Computed values

Calculations on AgBi2O6P (#10) with mBJ yield an electron effective mass of 1.65 m0.
With DD-PBE0, we obtain for CsBaCl3 (cesium barium chloride) (#127) (cell parameters taken from CsSrCl3) a calculated lowest direct bandgap of 8.292 eV.
With r²SCAN, we obtain for Mg2Cd3S4Se (Imm2) (+1.5% biaxial strain in the (001) plane) an a-axis length of 4.200 Å, a unit-cell parameter b of 4.208 Å, a unit-cell parameter c of 28.41 Å, a crystallographic density Dx of 3.923 g cm⁻³, a mean nearest-neighbour distance of 2.512 Å and a shortest Se nearest-neighbour distance of 2.563 Å.
With r²SCAN, we obtain for In2CuGa3O6 (indium copper gallium oxide) (#12) (under biaxial strain of -1.5% in the (001) plane) a volume per atom of 11.8 Å^3/atom.
Calculations on Hf2Zr2C (hafnium zirconium carbide) (#164) with HSE yield an elastic stiffness c33 of 235.7 GPa, an elastic stiffness c44 of 58.42 GPa, a Poisson's ratio (Hill) of 0.237, a longitudinal sound velocity vl (polycrystalline) of 4.871 km/s, a vt (polycrystal) of 2.861 km/s and a Debye temperature (elastic) of 352.2 K.
Calculations on InAl2 (R-3m) with OFR2 (remark: doubtful) yield an average band velocity magnitude at EF of 10.64 10⁵ m/s.
With r²SCAN, we obtain for Sc2SiGeO7 (Cm) (-1.5% biaxial strain in the (001) plane) a lowest ω_opt(Γ) (< 0 if imaginary) of 118.3 1/cm, an orientationally averaged electronic relative permittivity εr,∞ of 3.454 and a directionally averaged long-wavelength refractive index of 1.859.
With rVV10, we obtain for Hf2SnPtSe8 (hafnium tin platinum selenide) (#10) (+2.4% [100] uniaxial strain, lateral dimensions fixed) (remark: without LO-TO splitting) a maximum zone-center phonon frequency (no LO-TO splitting) of 212 1/cm.
Calculations on CGeSi6 (#160) with GGA-PBEsol yield a volume per atom of 17.5 Å^3/atom.
Calculations on intermetallic Ta6Ag3Au (#38) with r²SCAN yield a volume per atom of 17.5 Å^3/atom.
Calculations on Na2AgCl3 (sodium silver chloride) (#71) with HSE yield a calculated band gap Eg of 3.97 eV.
With r²SCAN, we obtain for intermetallic ScPtNi2 (#123) (at 10 GPa) a lowest ω_opt(Γ) (< 0 if imaginary) of 172.0 1/cm.